Computed values

Cl$_{6}$CsInZn in P312 / GW (G0W0@r2SCAN) / calculated lowest direct band-gap energy E$_{dir}$ 6.554 eV
InRuNi2C in P4/mmm / HSE06 / calculated energy band gap 0.0 eV
CaGe$_{2}$O$_{6}$Pb in Fm$\bar{3}$m / PBEsol / longitudinal sound velocity v$_{l}$ (polycrystalline) 6.819 km s⁻¹ / transverse sound velocity v$_{t}$ of the polycrystalline aggregate 4.009 km s⁻¹ / Θ$_{D}$ (elastic) 596.2 K
CrHf$_{6}$Mn$_{8}$V in I4/mmm, in the unit cell of Ti$_{6}$VCrMn$_{8}$ / r2SCAN (remark: doubtful) / net magnetization 0.2 μ_B/atom
Hf$_{2}$InTe$_{4}$ in P2/m / PBEsol / Θ$_{D}$ (elastic) 164.2 K
Al$_{2}$B$_{2}$In$_{3}$N$_{7}$ in I4mm, P = 9 GPa / r2SCAN / V/N 10 Å³/atom
Au$_{3}$Ti$_{2}$ in Cmcm, in the unit cell of Ti$_{2}$Pd$_{3}$ / r2SCAN / mean distance to the closest neighbouring atom 2.713 Å / average Au-site bond length (12 nearest neighbors) 2.799 Å
Ge$_{6}$MoTi$_{2}$ in C222 / LDA / electronic DOS in a window of about ±0.2 eV centered on the Fermi energy 0.341 states/eV per atom